Si_Rh at the Σ5 (310)[001] STGB of CsCl-type RhAl, replacing rhodium 2.1 Å from the grain-boundary plane, one solute atom for every 0.84 nm² by r2SCAN (remark: not checked against measurements) -> impurity segregation energy with respect to a substitutional lattice site in bulk RhAl (negative if bound) -0.94 eV
perovskite-type KNbO₃, epitaxial (001) film at -3% misfit strain, P4mm symmetry, apc ≤ bpc, single-domain state at 0 K, strain held fixed by LDA (remark: the same calculation in r2SCAN+rVV10 missed its lab check; the cell is polar, so this may be a frozen ferroelectric's response) -> through-thickness large-signal dielectric constant κ for a ±1 MV/cm field swing 14.2, polarisation response to a 1 MV/cm field normal to the film, in the less polarisable sense 1.17 μC cm⁻², electrostatic energy density stored at 1 MV/cm in the dielectrically stiffer direction along the film normal 0.58 J/cm³
ferroelectric lithium niobate (R3c), B-on-O substitution (BO) by r2SCAN -> closest boron–oxygen distance, charge state +5 1.48 Å, off-center displacement of B (charge state +5) 2.23 Å, closest boron–oxygen distance, charge state +3 1.37 Å, off-center displacement of B (charge state +3) 1.76 Å, closest boron–oxygen distance, charge state +1 1.44 Å, off-center displacement of B (charge state +1) 1.55 Å
SiO₂ (amorphous, densified), reaction Si-O + HF → Si-F + H-O of one molecule with one Si-O bond, at one 1.64 Å bond picked for a low product, with the attacked Si bonded to 4 O, and the leaving O to 2 Si at an angle of 123° to the bond, before the molecule comes by r²SCAN+rVV10 (remark: the glass is a bond-switching model) -> Bader effective charge of the Si being attacked 3.26 e, Bader charge on the leaving O atom -1.62 e
a-InZnO (In:Zn = 1:2), Zn atom (neighbours O at 1.94, 1.99, 2.06 and 2.24 Å; H at 1.66 Å; nearest metal Zn at 2.76 Å; 1.66 Å from the defect) at interstitial H (charge 0; as H on metal; nearest metals Zn at 1.7 Å, Zn at 1.8 Å, In at 2.8 Å, Zn at 2.9 Å and Zn at 3.3 Å) by LAK on r²SCAN geometries (remark: a learned potential made the glass; the structure isn't a minimum in HSE06; this form is never the stable one in HSE06) -> s-orbital spin population in the atom's PAW sphere -0.004 electrons, p-orbital spin population in the atom's PAW sphere 0.004 electrons, net spin of d character in the atom's projector augmented-wave sphere 0.060 electrons
amorphous sp²-bonded BN, reaction B-N + NH3 → B-NH2 + H-N of one molecule with one B-N bond, at one 1.51 Å bond picked for a low transition state and for a low product, with the attacked B bonded to 3 N, and the leaving N to 3 B at angles of 105° and 135° to the bond by r²SCAN+rVV10 (remark: barely checked against measurements; the glass is a bond-switching model; probably about 0.2 eV too low, to judge by coupled cluster on molecules; the highest of 2 saddles; the molecule is no longer intact at the start) -> barrier height from the molecule's lowest-energy configuration adjacent to the bond 0.62 eV
amorphous indium gallium zinc oxide with an atomic ratio of In:Ga:Zn = 1:1:2, In atom (bonded to 5 O; to 6 O without the defect; 2.22 Å from the defect) at an O vacancy (charge +2; the missing O was bonded to 2 In and 1 Ga; nearest metals In at 2.2 Å, Ga at 2.5 Å, In at 2.5 Å, Zn at 3.4 Å and In at 3.9 Å) by HSE06 on r²SCAN geometries (remark: such values missed their lab check, which had only other elements; a learned potential made the glass; includes a lasting rearrangement of the glass) -> ¹¹⁵In C_Q 202 MHz
parallel-stacked bilayer MoS₂ at the midpoint of the sliding path from AbA BcB to AbA CaC, biaxially strained by -4%, stacking written from the bottom layer up, anion sites capitalized by rev-vdW-DF2 (remark: not checked against measurements; sensitive to the choice of valence shells) -> E − E(AbA BcB) 13.51 meV per unit cell, distance from the top atomic plane of the lower layer to the bottom atomic plane of the upper layer 3.193 Å
CoSi₂(111) without adsorbates, its outer trilayer consisting of one Co plane between two Si planes, F atom (bonded to Si of the surface; one of 3 alike) of reacted ClF3 (split into Cl (on Si) and 3 × F (on Si)), surface concentration Γ = 0.91 nm⁻² by r²SCAN ΔSCF on r²SCAN+rVV10 geometries (remark: its lab check passed, but had no case like this; other products may be lower) -> binding energy of the F 1s photoemission line (zero at the Fermi level, calibrated using one measured line) 685.00 eV
gas-phase reaction Mg(NH2)2 → Mg(NH2) + NH2 by a collision-limit estimate on PBE0-D3(BJ) (remark: not checked against measurements) -> log10 of the upper-bound first-order rate constant (s⁻¹) in the high-pressure limit at 200 °C -18.9, log10 of the upper-bound first-order rate constant (s⁻¹) in the high-pressure limit at 300 °C -12.5, log10 of the upper-bound first-order rate constant (s⁻¹) in the high-pressure limit at 400 °C -8.1
amorphous HfO2, one H2 molecule, at one cell's bottleneck, in a ring of 4 Hf and 4 O atoms, centred 1.8 Å from the nearest atom of the undisturbed glass, closest contact H to O 1.74 Å by r²SCAN on r²SCAN+rVV10 geometries (remark: not checked against measurements; a learned potential made the glass; for the intact gas, which may also react with the glass) -> activation energy for permeation, from the gas phase to the top of the easiest path through the glass 1.68 eV, migration energy Em (deepest site to the peak of the lowest-barrier path across the glass) 1.59 eV
aluminum nitride (AlN), Ru-on-Al substitution (RuAl), charge state +1, free-carrier scattering neglected, directionally averaged by HSE06 (partly with r²SCAN force constants) + T-matrix and Boltzmann transport (remark: the same calculation in r2SCAN missed its lab check on dopants that give free carriers; the defect's scattering is probably a little low; from a small supercell, whose images affect the defect strongly) -> lattice thermal conductivity (LTC) with 1 × 10^17 defects/cm^3 at T = 300 K 338 W/(m K), lattice component of the thermal conductivity at 300 K with 1 × 10¹⁸ defects per cm³ 324 W/(m K), κL at 300 K with 1 × 10¹⁹ defects/cm³ 260 W/(m K), lattice thermal conductivity at 300 K for a defect concentration of 1 × 10²⁰ cm⁻³ 131 W/(m K), phonon heat conductivity for 1 × 10²¹ defects per cubic centimeter at 300 K 39.8 W/(m K)
single Zn atom on S-deficient freestanding monolayer 1H-MoS₂, one S atom removed from the top surface by RPBE on r²SCAN+rVV10 geometries (remark: the same calculation in r2SCAN+rVV10 missed its lab check) -> E_sheet + E_free atom − E_sheet+atom at the most stable site -0.01 eV, energy at the top of the pass-through barrier, relative to the atom far from the sheet 4.93 eV, most favourable site energy, adatom on the perfect sheet taken as zero -0.14 eV, transition-state energy of through-layer migration, adatom on the pristine layer as reference 4.78 eV
substitutional Sb at the Ir site 0.6 Å below the Si-terminated IrSi(011) surface, Sb relaxes to an off-site position, axes chosen so that b < a < c by r²SCAN+rVV10 on rescaled rev-vdW-DF2 geometries (remark: the same calculation in rev-vdW-DF2 missed its lab check on pure metals; metastable, as the impurity lies lower away from the site; reference state: a whole plane shifted sideways, so it may depend on the slab's size; reference state: metastable, as a structure with a displaced host atom lies lower) -> impurity segregation energy, E(this site) − E(same site type 3.5 Å deep) -2.38 eV
the reaction Al(N(CH3)2)(Me-amd)* → Al(N(CH3)2)* + Me-amd* on Al-terminated RuAl(100), Me-amd: N,N'-dimethylacetamidinate by optB88-vdW//rev-vdW-DF2 (remark: this method puts whole depositions too far uphill) -> reaction energy E_rxn, non-interacting separate adsorbates -0.17 eV
single Br_Mo defect on a site 4.0 Å under the stepped (321) surface of Mo by rev-vdW-DF2 (remark: this method missed its lab check on pure metals) -> substitution energy of Br for Mo (Br referenced to gas-phase HBr minus ½ H₂, Mo to solid Mo) 3.47 eV
amorphous Al2O3 between TiN(001) electrodes with 5.2 more O per nm², O atom (bonded to 3 Al at 1.77 to 1.92 Å; 2.7 Å from the defect's centre; 3.8 Å into the amorphous Al2O3 from the electrode's outer plane) at H on O's site (1.8 Å into the amorphous Al2O3 from the electrode's outer plane) in a stack by r²SCAN ΔSCF (remark: atoms' shifts narrowly missed their lab check; one small model of the interface; the stack has a lower, rebuilt form; the oxide's binding energies are probably too high) -> oxygen 1s photoelectron binding energy Eb below the Fermi level, calibrated to one experimental reference line 531.15 eV
CHC(ads) on θ-phase CuAl₂(001), Al termination, in-plane cell area 1.46 nm² by optB88-vdW//rev-vdW-DF2 (remark: not checked against measurements; the surface itself rearranges; may be far too high, as forms that rebuild the surface were set aside) -> E_f per adsorbate at 8.2 nm⁻² (average, referenced to CH₄(g) and H₂(g)) 3.39 eV, E_f per adsorbate at 9.6 nm⁻² (average, referenced to CH₄(g) and H₂(g)) 3.48 eV
beta-gallium oxide (C2/m), Se-on-O substitution (SeO), 3-fold O site with 2 octahedral Ga neighbors, q = 0, defect density 1e20 cm^-3, cell with b < c < a by PBEsol (partly with r²SCAN force constants) + T-matrix and Boltzmann transport (remark: the same calculation in r2SCAN missed its lab check) -> κph (∥ a, 300 K) 11.5 W/(m K), κph (∥ b, T = 300 K) 18.0 W/(m K), phonon thermal conductivity normal to the (001) plane at 300 K 15.0 W/(m K)
wurtzite GaN (P63mc), Sb on Ga's site, charge +1, spin 1/2, about C3v symmetry, nucleus: Sb with 4 N at 2.07 to 2.12 Å, part of the defect, 2.12 Å from the atom with the most spin by DD-PBE0 on HSE06 geometries -> ¹²¹Sb nuclear quadrupole coupling constant -11.8 MHz, net unpaired spin inside the atomic Voronoi polyhedron 0.193 electrons
initially bare InP(110), after adsorbing 4.1 Cl per nm², removal of one surface atom as InCl3(g), 1.47 nm² cell by r²SCAN+rVV10 (remark: not checked against measurements; a rebuilt layer, which a real surface needn't reach; an upper bound) -> removal energy of the most easily removed site found, with surface species providing any ligands 4.29 eV
diamond cubic Si (Fd-3m), Te on Si's site, charge +2, no free-carrier scattering by PBEsol (partly with r²SCAN force constants) + T-matrix and Boltzmann transport (remark: the same calculation in r2SCAN missed its lab check on dopants that give free carriers) -> lattice thermal conductivity (LTC) with 1 × 10^17 defects/cm^3 at T = 300 K 131 W/(m K), lattice component of the thermal conductivity at 300 K with 1 × 10¹⁸ defects per cm³ 126 W/(m K), κL at 300 K with 1 × 10¹⁹ defects/cm³ 104 W/(m K), lattice thermal conductivity at 300 K for a defect concentration of 1 × 10²⁰ cm⁻³ 59.1 W/(m K)
gas-phase reaction In(SiH3)Cl2 → InCl2 + SiH3 by a collision-limit estimate on ωB97M-V//PBE0-D3(BJ) (remark: not checked against measurements) -> log10 of the upper-bound first-order rate constant (s⁻¹) in the high-pressure limit at 200 °C -10.6, log10 of the upper-bound first-order rate constant (s⁻¹) in the high-pressure limit at 300 °C -5.5, log10 of the upper-bound first-order rate constant (s⁻¹) in the high-pressure limit at 400 °C -2.0
amorphous indium gallium zinc oxide with an atomic ratio of In:Ga:Zn = 3:2:1, In atom (bonded to 5 O; 2.47 Å from the defect) at interstitial H (charge +1; as a hydroxyl; nearest metals In at 2.5 Å, In at 2.7 Å, In at 2.7 Å, In at 2.9 Å and Ga at 2.9 Å) by r2SCAN (remark: not checked against measurements; a learned potential made the glass; without the cell's charged background, about 0.2 eV higher per unit of positive charge; with the core hole its sign may differ) -> initial-state ΔBE(In 1s) vs. the In mean in the defect-free film 0.08 eV, initial-state chemical shift of the In 1s XPS binding energy from the same atom's defect-free value 0.15 eV
polar orthorhombic (Pca21) Hf0.5Zr0.5O2 with Lu on 12.5% of the cation sites and Ta on 12.5% of the cation sites, stress-free, one quasi-random Hf12Zr12Lu4Ta4O64 cell, single domain, axis 1 the long one and 3 along the polarization as counted from fluorite by r²SCAN+rVV10 (remark: not checked against measurements) -> C44 90 GPa, C55 90 GPa, C66 130 GPa
gaseous CI2⁻, doublet, anion of: diiodomethylene by ωB97X-D3(BJ) -> ω_harm (mode 1 of 3, numbered by increasing wavenumber) 109 cm^-1, ω_harm (mode 2 of 3, numbered by increasing wavenumber) 439 cm^-1, ω_harm (mode 3 of 3, numbered by increasing wavenumber) 450 cm^-1
sinoite (disilicon dinitride oxide), missing O atom (VO), charge 0, atom: Si with 3 N at 1.75 to 1.76 Å, 1.4 Å from the defect by r2SCAN (remark: the vacancy's electrons may be shared out unevenly) -> ground-state q_Bader(Si) 2.30 e, Bader charge difference Δq of Si (defective minus pristine crystal) -0.83 e
amorphous indium gallium zinc oxide with an atomic ratio of In:Ga:Zn = 2:2:1, Ga atom (bonded to 5 O at 1.88 to 2.08 Å), melt-quench model no. 6, without defects by r²SCAN with semicore states (remark: such values missed their lab check; a learned potential made the glass) -> ⁷¹Ga quadrupolar coupling constant C_Q 14.9 MHz
gas-phase dissociative ionization e⁻ + InMe2(OiPr) → InMe(OiPr) + CH3⁺ + 2 e⁻ by CCSD(T)//ωB97X-D3(BJ) (remark: not checked against measurements) -> thermodynamic energy threshold E_thr at 0 K 12.47 eV
the gas-phase reaction HN(CH3)2 + Si(OCH3)(OSiH3)3 → Si(OH)(OSiH3)3 + N(CH3)3, second reactant: a molecular model of a methoxy group; surface modeled: silica by ωB97X-D3(BJ) -> new H–O bond length in the first product 0.96 Å, first-product Mayer bond order for the newly created H–O bond 0.93, new C–N bond length in the second product 1.45 Å, Mayer bond order of the new C-N bond in the second product 1.01, q_Hirshfeld(C) at the reaction site in the second product -0.07 e
Σ99 (557)/[11̄0] symmetrical tilt grain boundary in face-centered cubic gold by r2SCAN (remark: not checked against measurements) -> bulk work of separation W_sep for the same planes as the GB 1.86 J/m²
fcc Cu(111) slab with one S adsorbate atom per surface supercell, in-plane cell area 89 Å² by r2SCAN -> mean length of the Cu–S bonds joining the added atoms to the substrate 2.21 Å